{"formula": "Sr2CaUO6", "sg": "P21/c", "xc": "r2SCAN meta-GGA", "closest U–O contact distance [Å]": 2.08, "closest Ca–O contact distance [Å]": 2.33, "closest Sr–O contact distance [Å]": 2.49}
{"formula": "Ca5(AsO4)3F", "sg": "P-1", "xc": "HSE06 hybrid DFT", "computed direct gap E_g^dir [eV]": 6.25, "computed band gap in the presence of spin-orbit coupling [eV]": 6.23}
{"formula": "As2PdRhSr", "sg": "I-4m2, no. 119", "xc": "r2SCAN meta-GGA", "plasma frequency [eV]": 3.95, "√⟨v_F²⟩ [×10⁵ m/s]": 4.22, "resistivity–mean free path product (ρλ) [×10⁻¹⁶ Ω m²]": 14.9, "lowest Drude plasma frequency [eV]": 3.75, "ħω_p (max) [eV]": 4.33, "resistivity–mean free path product along the best axis [×10⁻¹⁶ Ω m²]": 14.3}
{"formula": "PbLaO2(NO3)", "sg": "Cm", "xc": "r2SCAN+rVV10", "average net Bader charge per Pb atom [e]": 1.34, "average net Bader charge per La atom [e]": 2.17, "average net Bader charge per N atom [e]": 0.90, "average net Bader charge per O atom [e]": -0.88}
{"formula": "Au3La3Y2", "sg": "Immm, no. 71", "xc": "r2SCAN meta-GGA", "5d-projected electron count per Au site in the occupied bands": 9.5, "normalized first moment of the occupied Au 5d projected density of states about E_F [eV]": -4.90}
{"formula": "As2NiPdSr", "sg": "I-4m2, no. 119", "xc": "r2SCAN meta-GGA", "electric field gradient V_zz at Sr [×10²¹ V/m²]": -1.22, "Sr-site field-gradient asymmetry parameter": 0.00, "magnitude of the Sr quadrupole coupling constant [MHz]": 9.03, "highest Sr NQR frequency [MHz]": 1.51, "electric field gradient V_zz at Ni [×10²¹ V/m²]": 1.14, "Ni-site field-gradient asymmetry parameter": 0.00}
{"formula": "C", "sg": "R-3m", "xc": "r2SCAN+rVV10", "N_2p(E_F) of C in states/(eV·C atom)": 0.011}
{"formula": "C17H20Br2O", "sg": "P21, no. 4", "xc": "r2SCAN+rVV10", "average Bader volume of C [Å3]": 8.9, "average Bader volume of H [Å3]": 6.7, "average Bader volume of O [Å3]": 18.8, "average Bader volume of Br [Å3]": 36.5}
{"formula": "KNiO8Se2", "sg": "P-1, no. 2", "xc": "r2SCAN+U shifted to the HSE06 gap", "n(0)": 1.94, "optical permittivity ε_opt": 3.76, "optical constant n at 589 nm": 2.15, "long-wavelength refractive-index anisotropy": 0.284, "birefringence at 589 nm": 0.497, "photon energy at which the direct absorption coefficient reaches 1 μm⁻¹ [eV]": 2.31}
{"formula": "ordered YGa2.5Al0.5", "sg": "I4/mmm, no. 139", "xc": "r2SCAN meta-GGA", "bulk modulus [GPa]": 74}
{"formula": "N2Pa2Po", "sg": "I4/mmm, no. 139", "xc": "r2SCAN meta-GGA", "N_6d(E_F) of Pa in states/(eV·Pa atom)": 0.18, "N_5f(E_F) of Pa in states/(eV·Pa atom)": 1.83, "N_2p(E_F) of N in states/(eV·N atom)": 0.014, "N_6p(E_F) of Po in states/(eV·Po atom)": 0.034}
{"formula": "Ba3O9OsY2", "sg": "P-3m1, no. 164", "xc": "r2SCAN meta-GGA", "average Bader volume of Ba [Å3]": 23.6, "average Bader volume of Y [Å3]": 11.8, "average Bader volume of Os [Å3]": 9.9, "average Bader volume of O [Å3]": 14.1}